Calculated properties

compound	space group	case	method	result
Co4Ag3Pd	R-3m	-	EAM (force field)	shear modulus (VRH average) 54.51 GPa; VRH-averaged elastic modulus E 147.5 GPa; C11 253.8 GPa; C12 128.4 GPa; C13 115.2 GPa; C33 274.1 GPa
Na4CaCS	P-6m2	point defect P_S, 1-in-4 replacement	PBEsol	DOS within ~0.4 eV of E_F 0.242 states/eV per atom